crystal  symmetry  system  method  energy in BEEF-vdW above the mixture of its competing phases [meV per atom]
Ba3O2(O2)  C2/m, No. 12  compare: mixture  BEEF-vdW against the same mixture relaxed again  3
Cr5B  Cmcm, No. 63  compare: mixture  BEEF-vdW against the same mixture relaxed again  26
Al3O4(OH)  Cc, No. 9  compare: mixture  BEEF-vdW against the same mixture relaxed again  40
YNi2Au3  C2221, No. 20  compare: mixture  BEEF-vdW against the same mixture relaxed again  15